We ran r²SCAN+rVV10 on the reaction Hf-O + NH3 → Hf-NH2 + H-O of one molecule with one Hf-O bond in vitreous HfSiO4 (before the molecule arrives, at one 1.93 Å bond selected for its low-energy transition state, attacked Hf coordinated to 6 O, leaving O to 2 Hf at 144° to that bond) (remark: a learned potential made the glass) and found that its partial charge of the attacked hafnium from Bader analysis is 2.61 e and its leaving O Bader charge is -1.23 e.

When an O atom (bonded to 2 In and 1 Ga at 1.83 to 2.09 Å) in amorphous In-Ga-Zn oxide (In:Ga:Zn = 1:2:1) (defect-free, quenched sample 1) is calculated with r²SCAN (remark: such values missed their lab check; a learned potential made the glass), the C_Q(¹⁷O) is 5.21 MHz and the asymmetry parameter of the nuclear quadrupole interaction is 0.28.

We ran transition-state theory on HSE06-D3(BJ)//r²SCAN+rVV10 on the reaction Ru(chd)(CO)3 → Ru(chd)(CO)2* + CO (Ru(chd)(CO)3 = tricarbonyl(1,3-cyclohexadiene)ruthenium) on Cu2O(100) with 5.6 bridging OH/nm² (model of native copper oxide) (cell footprint 1.43 nm², gas pressure set to 10 Pa) (remark: r2SCAN+rVV10 missed its lab check on sticking probabilities) and found that its kB T² d ln k/dT for the reaction from the adsorbed state at 250 °C is 1.50 eV, its log10(k/s⁻¹) from the adsorbed state at 250 °C is -2.4, its log10 of the backward rate constant (s⁻¹) at 250 °C is 8.4 and its log10 of the reaction probability at 250 °C is -12.7.

When N2H4* dissociation to NH2NH* + H* on F/Mo(110) with 10.7 F atoms/nm² (1.12 nm² of surface per periodic cell) is calculated with harmonic transition-state theory on RPBE//rev-vdW-DF2 (remark: the layer has a lower arrangement that the search missed; the layer rearranges into a higher form than its reference, and a lower one may exist), the log10 of the forward rate coefficient in s⁻¹ at 200 °C is 0.7, the log10 of the forward rate coefficient in s⁻¹ at 300 °C is 2.9, the log10 of the forward rate coefficient in s⁻¹ at 400 °C is 4.4 and the log10 of the site-normalized backward rate constant in s⁻¹ at unit coverages, 300 °C is -3.2.